First-principles data

transition-state theory on HSE06-D3(BJ)//r²SCAN+rVV10 run on amorphous SiO2 with 4.1 OH per nm², reaction O-H* + MoO2Cl2 → O-MoO2Cl* + HCl at a full inhibitor layer of (dimethylamino)trimethylsilane (bound by SiMe3(NMe2) + H* → SiC3H9* + C2H7N; 2.8 per nm²), 1.45 nm² cell, gas at 10 Pa (remark: not checked against measurements; one patch of a glass that a learned potential made; the slab has a lower form; with estimated vibrations) finished: log10 of the net rate per site in s⁻¹, ignoring competing reactions (250 °C) = -7.6, log10 of the net rate per site in s⁻¹, ignoring competing reactions (400 °C) = -6.2, log10 of the net rate per site in s⁻¹, ignoring competing reactions (550 °C) = -5.2
transition-state theory on optB88-vdW//r²SCAN+rVV10 run on a-Si3N4 surface bearing 4.3 NH2 groups and 4.3 NH groups per nm², reaction [C3H4F3S]* + MoO2Cl2 → Cl* + [C3H4F3S]MoO2Cl at a full inhibitor layer of CF3C2H4SH (bound by CF3C2H4SH + NH2* → C3H4SF3* + NH3; 3.4 per nm²), less one molecule per cell,, supercell area 1.16 nm², p_gas = 10 Pa (remark: not checked against measurements; a higher saddle may lie on the way; a lower path may exist; an unconfirmed saddle; its edge-sharing tetrahedra may be unusually reactive; one patch of a glass that a learned potential made; the by-product is still bonded; the reference layer relaxed to a lower form; the slab has a lower form; with estimated vibrations) finished: log10 of the net rate per site in s⁻¹, ignoring competing reactions (250 °C) = -8.3, log10 of the net rate per site in s⁻¹, ignoring competing reactions (400 °C) = -6.7, log10 of the net rate per site in s⁻¹, ignoring competing reactions (550 °C) = -5.6
transition-state theory on rev-vdW-DF2//r²SCAN+rVV10 run on bare tungsten(110), reaction Hf(NEtMe)4 → C12H31HfN4* + H* (by C-H scission; Hf(NEtMe)4 = tetrakis(ethylmethylamido)hafnium) at a full inhibitor layer of trimethoxy(propyl)silane (bound by Si(nPr)(OMe)3 → SiC5H13O2* + CH2O* + ½ H2; 2.0 per nm²), supercell area 1.48 nm², p_gas = 10 Pa (remark: not checked against measurements; a product has no bond to the surface, and might desorb; an unconfirmed saddle; assumes that the H is carried off; the inhibitors move aside, over an unknown barrier; with estimated vibrations) finished: log10 of the net rate per site in s⁻¹, ignoring competing reactions (150 °C) = -14.7, log10 of the net rate per site in s⁻¹, ignoring competing reactions (250 °C) = -13.3, log10 of the net rate per site in s⁻¹, ignoring competing reactions (350 °C) = -12.3
transition-state theory on optB88-vdW//r²SCAN+rVV10 run on bare ruthenium(0001), reaction CH3O3S* → CH3O2S* + O* at a full inhibitor layer of methanesulfonic acid (bound by MeSO3H → CH3SO3* + ½ H2; 5.7 per nm²), supercell area of 1.57 nm² (remark: r2SCAN+rVV10 missed its lab check on layers' densities and losses; faster ways of decomposing weren't searched; the product can fall back, so it assumes a further step that takes 1 s; the products may lie far above their lowest places; with estimated vibrations) finished: log10 of the net rate per site in s⁻¹, ignoring competing reactions (150 °C) = -13.3, log10 of the net rate per site in s⁻¹, ignoring competing reactions (250 °C) = -10.8, log10 of the net rate per site in s⁻¹, ignoring competing reactions (350 °C) = -9.0, log10 of the net rate per site in s⁻¹, ignoring competing reactions (450 °C) = -7.8